Calculated properties

1. V_O filled by one H in amorphous In-Sn-O, In:Sn = 5:1, charge state +1, H–In bonds 1.93 and 2.12 Å, H–Sn bond 2.24 Å, shortest H–O distance 2.49 Å: DFT-r2SCAN (remark: a learned potential made the glass; this method's wavenumbers just missed their lab check) frequency of the highest harmonic H mode 1329 cm^-1, Q$_{B}$(H) -0.51 e
2. a-GaZnO (Ga:Zn = 1:2), Zn atom (bonded to 4 O; 3.38 Å from the defect) at an O vacancy (charge 0; the missing O was bonded to 3 Ga and 1 Zn; nearest metals Ga at 1.6 Å, Ga at 1.7 Å, Ga at 2.1 Å, Zn at 2.4 Å and Ga at 3.1 Å): LAK on r2SCAN geometries (remark: such values missed their lab check; a learned potential made the glass; the sign means little, as η is near 1) ⁶⁷Zn C_Q 19.4 MHz
3. monoclinic HfO$_{2}$ ($\bar{1}$11) surface after fluorination (18.3 × 10¹⁴ F atoms/cm²), surface F atom (bonded to Hf, and to Ti of the adsorbate; level with the adsorbate-free surface's top heavy atom; one of 2 alike) beside intact adsorbed TiCl4, adsorbate coverage of 0.76 per nm²: r2SCAN+rVV10 (remark: the surface is metastable, as it has a lower form; partly dissociated, with a bond stretched by over 18%; a bond of the surface opens) length of the F–Hf bond 2.03 Å, r(F_surf–Ti_ads) 2.07 Å
4. an extra W atom in amorphous SiO2 of ordinary density, built by bond switching, charge +2, mean over cells' lowest sites: DFT-r2SCAN (remark: the glass is a bond-switching model) net atomic charge of W from Bader analysis 1.50 e, total spin moment of the cell 4 Bohr magnetons
5. ZnO, S on the O site complexed with N on the O site, charge +2, spin 1/2, about C1 symmetry, nucleus: Zn with 3 O at 1.92 to 1.95 Å and 1 S at 2.33 Å, 3.24 Å from the atom with the most spin: r2SCAN on HSE06 geometries (remark: the isotropic part lacks core polarization) isotropic hyperfine coupling constant of ⁶⁷Zn -7.20 MHz, b(⁶⁷Zn) (hyperfine convention A∥ = a + 2b) 0.79 MHz
6. TiN (Fm$\bar{3}$m, no. 225), unsupported (100) film with a thickness of 1.06 nm, made, 5 atomic layers thick, top surface covered by an ordered hydrogen overlayer at 5.6 atoms nm⁻², T = 300 K, current ∥ [001]: PBEsol on rescaled r2SCAN geometries (remark: not checked against measurements) conductance per unit width in the ballistic limit 14.0 G₀/nm, ballistic conductance normalised to cross-sectional area 1.03 ×10¹⁵ S/m², ballistic conductance per unit area relative to bulk 0.911, electrical conductivity normalized to the bulk value for the same constant relaxation time 0.813, ballistic conductance normalized to the clean-film value in the same crystallographic direction 0.864
7. cubic Y$_{2}$O$_{3}$ (Ia$\bar{3}$, no. 206), O-vacancy-assisted migration of O-site S, path: the lowest for long-range travel, charge +2: DFT-PBEsol (remark: not checked against measurements) migration energy 2.66 eV
8. wurtzite AlN (P63mc), Li on Al's site next to Sc on Al's site, charge 0, spin 1, about Cs symmetry, nucleus: Al with 4 N at 1.87 to 1.89 Å, 1.89 Å from the atom with the most spin, mean of 2 alike: DFT-HSE06 (remark: the isotropic part lacks core polarization) principal ²⁷Al hyperfine coupling of smallest magnitude -11.8 MHz, intermediate-magnitude principal value of the ²⁷Al hyperfine tensor -13.4 MHz, principal ²⁷Al hyperfine coupling of largest magnitude -13.7 MHz